Simulation summary

dissociation of adsorbed HCOOH into adsorbed COOH and H on F-precovered Mo(110) (10.7 F atoms per nm²), periodic surface cell of 1.12 square nanometres | r2SCAN+rVV10//rev-vdW-DF2 (remark: the same calculation in rev-vdW-DF2 missed its lab check on clean surfaces' barriers; the layer rearranges into a higher form than its reference, and a lower one may exist; the layer has a lower arrangement that the search missed; the barrier may be too high, as the path starts above the reactants' lowest state) | activation energy from the adsorbed reactant 0.45 eV | reverse barrier height, E$_{b}$,rev, from products at infinite separation on the surface 1.00 eV
reaction Ru(Me-amd)2* → Ru(Me-amd)* + Me-amd* on Ru(10-15), Me-amd: N,N'-dimethylacetamidinate | r2SCAN+rVV10//rev-vdW-DF2 (remark: the same calculation in rev-vdW-DF2 missed its lab check; the barrier may be too low, as DFT didn't follow the whole path; the barrier may be far too high, as the path may not begin at the reactant's lowest pose) | activation energy from the adsorbed reactant 0.28 eV